Relaxed structures from a DFT study of Ge on Ga's site at the As core of the perfect 60° dislocation in GaAs (F-43m)

They can include metastable forms and reference structures, such as a clean host or a free molecule. Learned potentials proposed many of the starting structures, and made any amorphous part.

The defect in the dipole's cell (As288Ga287Ge, charge +1), relaxed in r2SCAN:
576
Lattice="18.9511 -19.7375 -0.8986 22.6495 19.7375 0.508 0 0 16.0337" pbc="T T T"
As 24.824 -0.434 -0.229
As 23.017 -3.709 0.012
Ga 18.342 -2.878 -0.003
Ga 25.323 -2.871 0.014
Ga 23.184 -6.173 0.141
As 16.105 -3.754 0.084
As 20.64 -16.855 0.21
Ga 23.016 -16.02 0.205
As 23.188 -13.556 0.236
As 25.608 -10.277 0.231
Ga 20.929 -9.451 0.223
As 20.876 -6.991 0.163
As 27.96 -6.923 0.207
Ga 16.275 -6.194 0.224
As 30.339 -3.436 0.189
Ga 16.122 -16.033 0.269
As 16.276 -13.579 0.328
Ga 25.553 -12.767 0.252
Ga 18.579 -12.739 0.266
As 18.625 -10.283 0.267
Ga 27.955 -9.442 0.271
Ga 30.302 -5.993 0.273
Ga 14.073 -9.484 0.387
As 14.018 -7.061 0.389
Ga 11.666 -2.991 0.428
As 11.139 -0.627 0.389
As 11.788 -10.291 0.511
Ga 32.878 -2.739 0.495
Ga 9.467 -6.4 0.638
As 7.156 -7.06 0.718
As 9.478 -3.992 0.744
As 40.424 -0.432 0.665
As 33.502 -0.317 0.738
Ga 35.912 0.447 0.694
As 36.46 2.87 0.839
Ga 5.174 -2.841 0.856
Ga 8.099 0.329 1.028
Ga 1.191 0.449 1.047
Ga 32.138 3.968 1.009
Ga 34.445 7.04 0.961
As 5.691 -0.43 1.071
As 8.815 2.73 1.144
As 29.903 3.109 1.144
As 32.132 6.357 1.061
Ga 27.561 7.07 1.241
Ga 29.813 10.264 1.163
Ga 11.363 3.448 1.268
As 11.315 5.998 1.252
Ga 13.654 6.922 1.327
As 13.659 9.443 1.276
As 27.52 9.492 1.257
Ga 16.004 10.271 1.349
Ga 25.332 13.588 1.338
Ga 25.446 3.741 1.412
As 18.407 6.153 1.408
As 25.313 6.186 1.353
Ga 20.713 6.983 1.403
As 20.671 9.445 1.377
Ga 22.975 10.281 1.351
As 23.03 12.739 1.382
As 16.066 12.76 1.355
Ga 18.426 13.558 1.397
As 25.514 16.042 1.429
As 14.448 -0.543 1.545
As 16.256 2.836 1.463
As 23.211 2.859 1.504
Ga 18.559 3.688 1.492
As 18.624 16.023 1.459
Ga 20.997 16.867 1.467
As 21.364 -0.441 1.75
Ga 16.68 0.39 1.667
Ga 23.621 0.42 1.732
As 28.274 -0.359 1.772
As 19.521 -3.716 2.025
Ga 21.798 -2.881 1.986
As 26.606 -3.658 2.063
Ga 14.951 -2.925 2.071
Ga 28.951 -2.772 2.121
Ga 30.269 0.902 2.067
Ga 19.532 -16.018 2.223
Ga 22.038 -12.732 2.241
As 22.094 -10.267 2.229
Ga 24.425 -9.454 2.225
As 17.424 -7.013 2.228
As 24.391 -6.978 2.161
Ga 19.703 -6.17 2.159
Ga 26.718 -6.139 2.186
As 17.198 -16.88 2.26
As 19.708 -13.561 2.263
Ga 15.182 -12.73 2.347
As 29.12 -10.321 2.294
Ga 17.486 -9.459 2.277
As 31.478 -6.888 2.308
As 15.202 -10.295 2.376
Ga 12.885 -6.275 2.412
As 12.767 -3.86 2.393
Ga 10.642 -9.538 2.539
Ga 33.856 -6.122 2.454
As 34.017 -3.637 2.506
As 10.627 -7.136 2.599
Ga 36.453 -2.86 2.57
As 36.969 -0.429 2.688
Ga 39.35 0.425 2.678
Ga 6.086 -6.24 2.753
Ge 8.468 -3.099 2.8
Ga 32.571 0.731 2.786
As 6.154 -3.778 2.858
Ga 35.463 3.79 2.863
As 35.54 6.213 2.945
As 2.264 -0.408 3.047
As 33.172 3.086 2.982
As 9.055 -0.717 3.079
Ga 4.634 0.449 3.078
As 5.195 2.869 3.106
Ga 7.642 3.619 3.136
Ga 30.996 7.109 3.089
As 30.965 9.513 3.147
Ga 28.761 3.901 3.166
As 7.759 6.109 3.161
As 28.717 6.309 3.228
Ga 10.139 6.887 3.234
As 12.672 2.702 3.312
As 24.115 9.459 3.348
Ga 12.489 10.318 3.259
Ga 26.397 10.304 3.279
As 26.427 12.748 3.328
Ga 13.155 0.237 3.427
As 26.598 2.912 3.422
Ga 14.995 3.637 3.425
As 14.88 6.121 3.355
As 21.885 6.161 3.413
Ga 17.209 6.967 3.398
Ga 24.163 7.007 3.361
As 17.181 9.444 3.362
Ga 19.51 10.264 3.381
As 19.574 12.731 3.399
Ga 21.902 13.566 3.395
Ga 24.43 16.897 3.44
As 19.768 2.859 3.521
Ga 22.042 3.704 3.493
As 22.1 16.025 3.461
As 17.9 -0.445 3.719
Ga 20.162 0.412 3.713
Ga 27.044 0.496 3.724
As 24.823 -0.435 3.78
As 23.017 -3.709 4.021
Ga 18.342 -2.878 4.007
Ga 25.323 -2.871 4.023
Ga 23.184 -6.173 4.15
As 16.104 -3.753 4.097
As 20.64 -16.855 4.22
Ga 23.017 -16.02 4.217
As 23.188 -13.556 4.245
As 25.608 -10.277 4.239
Ga 20.929 -9.451 4.232
As 20.876 -6.991 4.172
As 27.96 -6.923 4.215
Ga 16.275 -6.194 4.233
As 30.339 -3.436 4.198
Ga 16.122 -16.033 4.278
As 16.276 -13.579 4.337
Ga 25.553 -12.767 4.26
Ga 18.579 -12.738 4.276
As 18.624 -10.283 4.277
Ga 27.955 -9.442 4.279
Ga 30.302 -5.993 4.281
Ga 14.073 -9.484 4.396
As 14.018 -7.06 4.401
Ga 11.678 -3.024 4.411
As 11.14 -0.659 4.393
As 11.788 -10.29 4.523
Ga 32.878 -2.739 4.503
Ga 9.469 -6.403 4.616
As 7.158 -7.059 4.742
As 40.424 -0.432 4.674
As 33.502 -0.317 4.747
Ga 35.912 0.447 4.704
As 9.492 -3.997 4.756
As 36.46 2.87 4.848
Ga 5.17 -2.835 4.911
Ga 32.138 3.968 5.018
Ga 34.445 7.04 4.972
As 5.701 -0.426 5.082
Ga 8.121 0.326 5.094
Ga 1.191 0.449 5.059
As 8.82 2.734 5.138
As 32.132 6.358 5.07
As 29.903 3.111 5.153
Ga 27.562 7.071 5.249
Ga 29.813 10.266 5.174
Ga 11.365 3.452 5.277
As 11.316 6 5.26
Ga 13.654 6.923 5.336
As 13.659 9.444 5.284
As 27.521 9.493 5.267
Ga 25.446 3.741 5.421
As 18.407 6.153 5.416
As 25.313 6.187 5.362
Ga 20.713 6.983 5.412
As 20.671 9.445 5.385
Ga 16.004 10.272 5.358
Ga 22.975 10.281 5.36
As 23.03 12.74 5.389
As 16.066 12.76 5.363
Ga 18.426 13.558 5.406
Ga 25.332 13.588 5.352
As 25.512 16.043 5.422
As 16.255 2.836 5.472
As 23.211 2.859 5.512
Ga 18.559 3.688 5.5
As 18.624 16.023 5.467
Ga 20.997 16.868 5.476
As 14.441 -0.54 5.556
Ga 16.677 0.389 5.674
Ga 23.621 0.42 5.74
As 21.364 -0.441 5.758
As 28.274 -0.359 5.781
As 19.521 -3.716 6.034
Ga 21.798 -2.882 5.995
As 26.606 -3.658 6.072
Ga 14.932 -2.926 6.078
Ga 28.951 -2.772 6.13
Ga 30.269 0.903 6.074
Ga 19.533 -16.018 6.233
As 22.094 -10.267 6.238
Ga 24.425 -9.454 6.233
As 17.423 -7.012 6.238
As 24.391 -6.978 6.17
Ga 19.702 -6.17 6.168
Ga 26.718 -6.139 6.195
As 17.198 -16.88 6.269
As 19.709 -13.561 6.272
Ga 22.038 -12.732 6.25
As 29.12 -10.32 6.302
Ga 17.485 -9.458 6.286
As 31.478 -6.888 6.316
Ga 15.182 -12.728 6.356
As 15.201 -10.293 6.386
Ga 12.876 -6.269 6.421
As 12.745 -3.855 6.412
Ga 10.637 -9.519 6.545
Ga 33.856 -6.122 6.463
As 34.017 -3.636 6.514
As 10.613 -7.113 6.605
Ga 36.453 -2.86 6.579
As 36.97 -0.429 6.696
Ga 39.35 0.425 6.687
Ga 6.069 -6.214 6.771
Ga 8.443 -3.076 6.819
Ga 32.57 0.731 6.796
As 6.155 -3.781 6.872
Ga 35.462 3.79 6.872
As 33.172 3.086 6.991
As 35.54 6.213 6.955
As 9.051 -0.723 7.11
As 2.269 -0.41 7.054
Ga 4.641 0.446 7.093
As 5.2 2.868 7.116
Ga 7.649 3.615 7.144
Ga 30.996 7.112 7.098
Ga 28.761 3.903 7.175
As 7.761 6.107 7.168
As 28.718 6.311 7.236
Ga 10.14 6.889 7.243
As 30.965 9.515 7.157
As 12.672 2.708 7.321
Ga 12.489 10.318 7.267
Ga 26.392 10.302 7.288
As 26.423 12.739 7.339
Ga 13.154 0.243 7.445
As 26.598 2.913 7.431
Ga 14.994 3.64 7.434
As 14.881 6.124 7.364
As 21.883 6.159 7.421
Ga 17.21 6.968 7.407
Ga 24.161 7.005 7.37
As 17.182 9.445 7.37
As 24.112 9.455 7.357
Ga 19.511 10.265 7.389
As 19.575 12.731 7.407
Ga 21.903 13.566 7.403
Ga 24.438 16.894 7.448
As 19.767 2.858 7.53
Ga 22.041 3.703 7.501
As 22.104 16.025 7.466
As 17.897 -0.444 7.727
Ga 20.159 0.411 7.72
Ga 27.043 0.496 7.733
As 24.823 -0.434 7.788
As 23.016 -3.71 8.029
Ga 18.335 -2.878 8.014
Ga 25.323 -2.871 8.032
As 16.096 -3.751 8.102
As 20.643 -16.857 8.227
Ga 23.02 -16.021 8.225
As 25.609 -10.277 8.247
Ga 20.928 -9.451 8.24
As 20.875 -6.991 8.181
As 27.96 -6.922 8.223
Ga 16.269 -6.192 8.24
Ga 23.183 -6.173 8.158
As 30.339 -3.436 8.206
Ga 16.121 -16.033 8.287
As 16.275 -13.578 8.346
As 23.189 -13.557 8.253
Ga 25.554 -12.768 8.267
Ga 18.579 -12.738 8.284
As 18.624 -10.283 8.285
Ga 27.955 -9.441 8.287
Ga 30.302 -5.993 8.289
Ga 14.07 -9.48 8.405
As 14.012 -7.056 8.41
Ga 11.646 -3.013 8.439
As 11.143 -0.64 8.404
As 11.783 -10.282 8.528
Ga 32.879 -2.738 8.512
Ga 9.471 -6.372 8.642
As 7.161 -7.053 8.746
As 40.427 -0.433 8.681
Ga 35.913 0.448 8.712
As 9.475 -3.989 8.761
As 33.503 -0.316 8.755
Ga 5.165 -2.85 8.903
As 36.46 2.871 8.857
Ga 32.138 3.969 9.026
Ga 34.443 7.047 8.978
As 5.708 -0.437 9.092
Ga 8.13 0.339 9.091
Ga 1.194 0.446 9.066
As 32.131 6.359 9.079
As 8.822 2.746 9.155
As 29.903 3.111 9.161
Ga 29.812 10.275 9.183
Ga 11.361 3.456 9.284
As 11.317 6.004 9.268
Ga 13.654 6.925 9.344
Ga 27.561 7.072 9.258
As 13.66 9.446 9.293
As 27.521 9.493 9.276
Ga 25.445 3.741 9.429
As 18.407 6.153 9.425
As 25.313 6.186 9.37
Ga 20.713 6.983 9.42
As 20.67 9.444 9.393
Ga 16.005 10.273 9.366
Ga 22.974 10.281 9.369
As 23.028 12.738 9.398
As 16.067 12.761 9.371
Ga 18.427 13.559 9.414
Ga 25.329 13.589 9.36
As 25.504 16.042 9.438
As 16.255 2.837 9.48
As 23.211 2.859 9.521
Ga 18.558 3.688 9.509
As 18.626 16.023 9.475
Ga 21 16.867 9.482
As 14.447 -0.539 9.566
Ga 16.678 0.39 9.685
Ga 23.62 0.42 9.748
As 21.363 -0.441 9.766
As 28.274 -0.359 9.789
As 19.517 -3.715 10.041
Ga 21.795 -2.882 10.002
As 26.606 -3.658 10.08
Ga 14.934 -2.925 10.091
Ga 28.951 -2.772 10.138
Ga 30.269 0.903 10.083
Ga 19.534 -16.019 10.24
As 22.094 -10.267 10.246
Ga 24.425 -9.456 10.242
As 17.42 -7.01 10.246
As 24.391 -6.979 10.178
Ga 19.699 -6.17 10.176
Ga 26.718 -6.139 10.203
As 17.199 -16.881 10.277
As 19.709 -13.562 10.28
Ga 22.039 -12.732 10.258
As 29.12 -10.319 10.311
Ga 17.483 -9.457 10.294
As 31.479 -6.887 10.325
Ga 15.18 -12.726 10.364
As 15.198 -10.291 10.394
Ga 12.871 -6.263 10.432
As 12.75 -3.85 10.42
Ga 33.857 -6.122 10.471
As 34.019 -3.636 10.523
Ga 10.638 -9.521 10.558
As 10.614 -7.12 10.618
Ga 36.456 -2.861 10.587
As 36.97 -0.429 10.704
Ga 39.351 0.424 10.695
Ga 6.069 -6.209 10.772
Ga 8.459 -3.091 10.813
Ga 32.571 0.731 10.803
As 6.16 -3.778 10.874
Ga 35.461 3.794 10.88
As 33.172 3.087 10.999
As 35.538 6.218 10.962
As 9.051 -0.727 11.109
As 2.269 -0.412 11.063
Ga 4.643 0.442 11.093
As 5.202 2.866 11.124
Ga 30.995 7.113 11.106
Ga 7.649 3.623 11.153
Ga 28.76 3.902 11.183
As 7.76 6.112 11.178
As 28.717 6.31 11.245
As 30.964 9.516 11.164
As 12.671 2.71 11.326
Ga 10.14 6.891 11.251
Ga 12.49 10.319 11.276
Ga 26.392 10.303 11.296
As 26.424 12.74 11.345
Ga 13.148 0.243 11.446
As 26.598 2.912 11.439
Ga 14.993 3.64 11.441
As 14.881 6.125 11.372
As 21.883 6.159 11.429
Ga 17.209 6.968 11.415
Ga 24.161 7.005 11.378
As 17.182 9.445 11.379
As 24.112 9.455 11.365
Ga 19.51 10.265 11.398
As 19.573 12.731 11.416
Ga 21.901 13.566 11.412
As 19.767 2.858 11.538
Ga 22.041 3.703 11.509
As 22.099 16.024 11.478
Ga 24.431 16.893 11.458
As 17.899 -0.444 11.736
Ga 20.16 0.411 11.729
Ga 27.043 0.496 11.741
As 24.823 -0.435 11.796
As 23.016 -3.71 12.036
Ga 18.336 -2.878 12.024
Ga 25.323 -2.871 12.039
As 16.097 -3.751 12.114
As 20.642 -16.857 12.236
Ga 23.02 -16.021 12.23
Ga 20.928 -9.451 12.248
As 20.875 -6.991 12.188
As 27.96 -6.922 12.232
Ga 23.183 -6.173 12.166
As 30.339 -3.436 12.214
Ga 16.122 -16.033 12.294
As 23.189 -13.557 12.262
Ga 25.554 -12.768 12.278
Ga 18.579 -12.738 12.291
As 18.624 -10.283 12.292
As 25.609 -10.278 12.257
Ga 27.955 -9.441 12.296
Ga 16.269 -6.191 12.25
Ga 30.302 -5.993 12.298
As 16.275 -13.579 12.353
Ga 14.069 -9.478 12.414
As 14.011 -7.054 12.419
Ga 11.646 -3.011 12.443
As 11.139 -0.639 12.409
As 11.783 -10.282 12.541
Ga 32.879 -2.738 12.52
Ga 9.47 -6.37 12.649
As 7.161 -7.053 12.749
As 40.425 -0.433 12.69
Ga 35.913 0.448 12.719
As 9.474 -3.987 12.778
As 33.503 -0.316 12.763
Ga 5.165 -2.851 12.896
As 36.46 2.871 12.863
Ga 32.138 3.969 13.034
Ga 34.443 7.047 12.989
As 5.706 -0.438 13.098
Ga 8.127 0.34 13.08
Ga 1.193 0.446 13.072
As 32.131 6.359 13.086
As 8.821 2.745 13.163
As 29.903 3.112 13.17
Ga 29.812 10.275 13.189
Ga 11.36 3.455 13.291
As 11.317 6.003 13.276
Ga 27.561 7.072 13.266
As 13.66 9.445 13.301
As 27.521 9.493 13.283
Ga 25.446 3.741 13.438
As 18.407 6.153 13.433
As 25.313 6.186 13.378
Ga 13.654 6.925 13.352
Ga 20.713 6.982 13.429
As 20.67 9.444 13.402
Ga 16.005 10.272 13.375
Ga 22.973 10.28 13.376
As 23.028 12.738 13.406
As 16.067 12.761 13.38
Ga 18.427 13.558 13.423
Ga 25.329 13.589 13.364
As 25.504 16.041 13.446
As 16.255 2.836 13.488
As 23.211 2.859 13.529
Ga 18.558 3.688 13.517
As 18.626 16.023 13.485
Ga 21.001 16.867 13.494
As 14.446 -0.541 13.57
Ga 16.678 0.389 13.693
As 21.364 -0.441 13.775
As 28.274 -0.359 13.797
Ga 23.621 0.42 13.757
As 19.522 -3.716 14.049
Ga 21.798 -2.882 14.011
As 26.606 -3.658 14.088
Ga 14.933 -2.924 14.102
Ga 28.951 -2.772 14.146
Ga 30.269 0.903 14.09
Ga 19.533 -16.018 14.247
Ga 24.425 -9.454 14.25
As 24.391 -6.978 14.186
Ga 19.702 -6.17 14.184
Ga 26.718 -6.138 14.212
As 17.198 -16.88 14.285
As 19.709 -13.561 14.288
Ga 22.038 -12.731 14.266
As 22.093 -10.267 14.254
As 29.12 -10.321 14.32
Ga 17.486 -9.459 14.302
As 17.423 -7.012 14.252
As 31.478 -6.888 14.333
Ga 15.182 -12.729 14.372
As 15.201 -10.294 14.4
Ga 12.873 -6.262 14.443
As 12.744 -3.848 14.431
Ga 33.856 -6.122 14.48
As 34.017 -3.637 14.531
Ga 10.637 -9.518 14.57
As 10.612 -7.113 14.629
Ga 36.453 -2.86 14.595
As 36.97 -0.429 14.712
Ga 39.35 0.425 14.703
Ga 6.069 -6.213 14.772
Ga 8.446 -3.073 14.81
Ga 32.57 0.731 14.812
As 6.157 -3.78 14.874
Ga 35.462 3.79 14.888
As 33.172 3.086 15.007
As 35.54 6.213 14.969
As 9.06 -0.72 15.105
As 2.265 -0.411 15.072
Ga 4.635 0.446 15.09
As 5.198 2.867 15.131
Ga 30.996 7.112 15.114
Ga 7.647 3.615 15.162
Ga 28.761 3.902 15.192
As 7.76 6.107 15.189
As 30.965 9.515 15.17
As 12.671 2.709 15.334
As 28.718 6.31 15.253
Ga 10.14 6.888 15.26
Ga 12.489 10.318 15.284
Ga 26.392 10.302 15.302
As 26.598 2.913 15.448
Ga 14.995 3.64 15.449
As 14.881 6.124 15.38
As 21.883 6.16 15.438
Ga 17.21 6.968 15.424
Ga 24.161 7.005 15.386
As 17.182 9.445 15.388
As 24.112 9.455 15.373
Ga 19.511 10.265 15.406
As 19.575 12.731 15.425
As 26.424 12.74 15.352
Ga 21.903 13.566 15.42
Ga 13.153 0.244 15.452
As 19.767 2.858 15.546
Ga 22.041 3.703 15.518
As 22.105 16.025 15.489
Ga 24.44 16.893 15.468
As 17.9 -0.445 15.744
Ga 20.161 0.412 15.738
Ga 27.044 0.496 15.749
